DFT results

crystal	symmetry	functional	result	experimental value
chalcopyrite CuInSe2	I-42d	r²SCAN	lowest optical phonon at the zone centre (negative if imaginary) 57.93 cm⁻¹; mean lattice thermal conductivity at 300 K 7.422 W/(m K); lattice thermal conductivity across the c axis at 300 K 7.470 W/(m K); mean lattice thermal conductivity at 300 K with a single isotope of each element 7.463 W/(m K)	thermal conductivity 0.09 W/(cm K) (chalcopyrite), thermal conductivity 0.086 W/(cm K), or 8.6 W/(m K) (273 K)
CuMoF6	R-3, no. 148	r²SCAN	lowest optical phonon at the zone centre (negative if imaginary) -423.1 cm⁻¹	-